First-principles data

Ti2Si3C5 in P3m1, in the W2Si3C5 lattice by DFT (r2SCAN) -> frequency of the lowest Γ-point optical mode (negative values denote imaginary frequencies) 52.57 cm⁻¹